Simulation summary

Se on O's site in α-quartz SiO2 (P3221) (charge +1, spin 1/2, about C1 symmetry) was studied in HSE06, where its net spin on all the O atoms equals 0.18 electrons, its net spin on all the Se atoms equals 0.82 electrons and its net spin on all the Si atoms equals 0.00 electrons.
A Sb atom occupying a Zn lattice site in ZnO (charge +2, spin 1/2, about C3v symmetry) was studied in DD-PBE0 on HSE06 geometries (remark: this charge is never the stable one), where its net spin on all the O atoms equals 0.71 electrons, its net spin on all the Sb atoms equals 0.23 electrons and its net spin on all the Zn atoms equals 0.06 electrons.
An oxygen–zirconium divacancy (Va$_{\mathrm{O}}$–Va$_{\mathrm{Zr}}$) in m-ZrO$_2$ (charge -1, spin 1/2, on the O site with 3 Zr at a mean 2.09 Å, about C1 symmetry) was studied in r2SCAN on HSE06 geometries (remark: this charge is never the stable one), where its net spin on all the O atoms equals 1.03 electrons and its net spin on all the Zr atoms equals -0.03 electrons.
Within r2SCAN on HSE06 geometries, a vacant Sn site in rutile SnO$_2$ (No. 136) (charge -2, spin 1, about Ci symmetry) (remark: this charge is never the stable one) is found to have a net spin on all the O atoms of 2.04 electrons and a net spin on all the Sn atoms of -0.03 electrons.